DFT results

compound, system, theory, remark, "PL FWHM (0 K, electron capture, initial charge +4) [eV]"
baddeleyite-type HfO2, "substitutional sulfur on the oxygen site, O site, CN = 3 (Hf), d_avg = 2.08 Å, M = 0 μB (q = +4), 1 μB (q = +3), metastable at q = +3", HISS, it has rearranged away from the named sites; the same atoms are lower as another defect; a lower electronic state was found; one charge is never the lowest (negative U); such values missed their lab check, 0.47